Calculated properties

- LiInS2 (Pna21): MPB, on r²SCAN+rVV10 with the gap of HSE06 shortest wavelength at which a waveguide's dispersion is anomalous 759 nm
- double perovskite Sr2AlTaO6 (Fm-3m): MPB, on r²SCAN with the gap of HSE06 shortest wavelength at which a waveguide's dispersion is anomalous 589 nm
- Sr$_2$ScNbO$_6$ (P2$_1$/c, No. 14): MPB, on r²SCAN with the gap of HSE06 shortest wavelength at which a waveguide's dispersion is anomalous 635 nm
- cubic Lu$_2$O$_3$: MPB, on r²SCAN with the gap of HSE06 shortest wavelength at which a waveguide's dispersion is anomalous 557 nm